| compound | symmetry | method | K_0 [GPa] |
|---|---|---|---|
| Zr₅Sb₃P | #193 | r²SCAN | 119 |
| BaSrMn₂O₆ | #225 | r2SCAN+U | 179 |